a-In-Ga-O (cation ratio In:Ga = 1:2), O atom (bonded to 3 Ga; 3.86 Å from the defect) at an O vacancy (charge +2; the missing O was bonded to 1 In and 2 Ga; nearest metals In at 2.1 Å, Ga at 2.2 Å, Ga at 2.4 Å, Ga at 3.0 Å and Ga at 3.7 Å) by DFT-r2SCAN (remark: not checked against measurements; a learned potential made the glass; includes a lasting rearrangement of the glass; without the cell's charged background, about 0.2 eV higher per unit of positive charge; with the core hole its sign may differ) → initial-state contribution to the O 1s binding energy shift from the average over O atoms in the defect-free film 0.67 eV, O 1s BE shift (initial state only, same atom, defective minus pristine) 0.44 eV
SiMe3Cl adsorbed on bare Ag(111), coverage 0.87 per nm², intact by r2SCAN+rVV10 → shortest bond length between an Cl atom of the adsorbate and an Ag atom of the surface 2.93 Å, largest change in Si-Cl bond length on adsorption 0.027 Å
cubic yttrium(III) oxide, O_{i}–O_{i} pair, charge +1, spin 1/2, about C1 symmetry, nucleus: O with 1 O at 1.32 Å and 2 Y at 2.30 to 2.32 Å, part of the defect and with the most spin by DD-PBE0 on HSE06 geometries → ¹⁷O hyperfine coupling (Axx + Ayy + Azz)/3 -49.0 MHz, uniaxial hyperfine constant b of the oxygen-17 nucleus (A∥ = a + 2b) -97.5 MHz, ¹⁷O nuclear quadrupole coupling e²Qq/h 15.2 MHz, site spin magnetisation (Voronoi-cell integration) 0.551 electrons
HfSiO4 in I41/amd, Si on Hf's site next to Ti on Hf's site, charge -1, spin 1/2, about Cs symmetry, nucleus: Ti with 7 O at 1.97 to 2.21 Å, part of the defect and with the most spin by DFT-HSE06 → site spin magnetisation (Voronoi-cell integration) 0.920 electrons, atomic s spin population ρs (PAW sphere) 0.006 electrons, site-projected net spin of p character (PAW sphere) 0.007 electrons, Nd↑ − Nd↓ in the atom's PAW sphere 0.891 electrons
amorphous In-Ga-Zn oxide (In:Ga:Zn = 3:1:1), In atom (bonded to 5 O; 2.70 Å from the defect) at an O vacancy holding one H (charge +1; as H on metal; the missing O was bonded to 3 In and 1 Zn; nearest metals In at 2.1 Å, In at 2.2 Å, Zn at 2.6 Å, In at 2.7 Å and Zn at 2.9 Å) by LAK on r2SCAN geometries (remark: such values missed their lab check, which had only other elements; a learned potential made the glass) → C_Q (e²qQ/h) of ¹¹⁵In -277 MHz
atomic H adsorbed on Mo(321) precovered with 2.4 (Cp) per nm², 1.67 nm² cell by optB88-vdW//rev-vdW-DF2 (remark: the same calculation in rev-vdW-DF2 missed its lab check on clean surfaces; the layer has a lower arrangement that the search missed; the clean surface's cell may differ in width) → change in E_ads with respect to the pristine surface (positive = less strongly bound) 0.09 eV
rhombohedral barium titanium oxide, Pd_{Ba} defect by r2SCAN with HSE06 band edges → upper limit of the stable charge-state range 2 e, lowest stable charge state -2 e
β-Si3N4 in P63/m, Os on Si's site, charge +1, spin 1/2, about Cs symmetry, nucleus: Si with 4 N at 1.73 to 1.75 Å, 3.26 Å from the atom with the most spin, mean of 2 alike by DD-PBE0 on HSE06 geometries (remark: the isotropic part lacks core polarization) → Si-29 contact hyperfine constant -22.5 MHz, b(²⁹Si) (A∥ = a + 2b) -2.11 MHz